DFT results

crystal	case	functional	remark	result
(110) CoF₂	reaction Co(acac)* + F* + Hacac(g) → Co(acac)2* + HF(g) at a top Co atom (originally bonded to 5 F), A = 1.25 nm² per surface cell	HSE06-D3(BJ)//r2SCAN+rVV10	not checked against measurements; crowded by its periodic images	reaction energy of the ligand's uptake 0.58 eV
heterobilayer of SnSSe over GaSe, AbbA CbA stacked, with the SnSSe layer's Se, Sn and S planes in that order going up	sites labeled bottom to top, uppercase for anions and lowercase for cations, strained to the same lattice parameter	rev-vdW-DF2	not checked against measurements	computed band gap 0.60 eV
AlN(101̄0) slab with each top Al terminated by a single NH₂ and each top N by a single H	Si atom (bonded to 2 H and 2 Cl, and to 2 N of the surface) of intact adsorbed SiH2Cl2, at a coverage of 1.08/nm²	r2SCAN ΔSCF on r2SCAN+rVV10 geometries	its lab check passed, but had no case like this; partly dissociated, with a bond stretched by over 18%	core-level Si 2p3/2 binding energy (from the vacuum level of the adsorbate-free surface, calibrated to one measured line) 105.19 eV
attack of aqueous HF on Si(SiH₃)₃–H (molecular model of Si) with Si–H bond rupture	direct path (no adduct), 1 extra explicit water, 1 M etchant	PBE0-D3(BJ)/SMD//B3LYP-D4	this method missed its lab check	Gibbs energy of the reactant complex relative to the separated reactants (25 °C) 21.4 kJ/mol; Gibbs energy of the transition state relative to the separated reactants (Si-F forms, Si-H breaks and 2 H transfers, 25 °C) 150.2 kJ/mol; Gibbs energy of the product complex relative to the separated reactants (25 °C) -10.1 kJ/mol